First-principles data

We ran LDA on HfWTa<sub>2</sub>Si<sub>4</sub> in #6 and found that its E<sub>form</sub> is -0.5 eV per atom.

When Cr<sub>2</sub>Ga in #139 is calculated with LAK, the E<sub>form</sub> is 0.3 eV per atom.

We ran PBEsol on SnGe<sub>2</sub>SiO<sub>8</sub> in #47 (remark: doubtful: it includes the strain energy of another functional's geometry) and found that its E<sub>form</sub> is -1.9 eV per atom.

When V<sub>2</sub>MnFe in #123 is calculated with r²SCAN (remark: doubtful: it includes the strain energy of another functional's geometry), the E<sub>form</sub> is -0.1 eV per atom.